Computed values

Formula, Symmetry, Case, Method, IP [eV]
SrBi2O6, P-31m, "(11-20)-oriented surface, slab thickness = 5.6 Å", HSE06@PBE, 8.42
ZrSn2S2Se4, C2/m, "sheet, 1 layer", HISS, 6.81